crystal & symmetry & system & measured & method & result \\
\hline
hexagonal Mn-Hg-Pb compound Mn$_4$HgPb & #187 & under biaxial strain of -1.2% in the (10$\bar{1}$0) plane & - & DFT (LDA) & net magnetic moment μ 0.08 μB per atom \\
rock-salt VN & Fm-3m & - & formation enthalpy = -218 kJ/mol (face centred cubic) & AM05 & enthalpy of formation -1.30 eV/atom \\
tetragonal lithium lanthanum titanium oxide LiLaTi$_2$O$_6$ & #123 & - & - & PW91 & computed smallest direct gap 2.224 eV \\
orthorhombic lead nickel oxide PbNi$_2$O$_3$ & #65 & at 4 GPa & - & DFT (r2SCAN) & net magnetic moment μ 0.21 μB per atom \\